With r2SCAN, we obtain for a neutral missing Mg atom (v_Mg) in Ca4Mg [#87] (supercell of 25 atoms) an average outward displacement of the defect's nearest neighbors of -0.080 angstrom and a maximum atomic displacement in the host lattice of 0.166 angstrom.

Calculations on Al2GeO5 [#63] with PBEsol yield a bulk modulus B0 of 204 GPa.

Calculations on the (110) surface plane of CsCl-type DyCd (t_film = 5.3 Å) with PBEsol yield a mean nearest-neighbour distance of 3.117 angstrom, a film thickness t from the outermost nuclear positions of 2.594 angstrom and a minimum interatomic distance of 3.117 angstrom.

With PBEsol, we obtain for a vanadium-for-Hf substitution in t-HfO2 (25% V-doped) (remark: doubtful) a calculated largest eigenvalue gap in the neighborhood of the Fermi level of 2.302 eV. Measurements on undoped HfO2 (phase not stated) find a band gap of 5.8 eV (approximate value).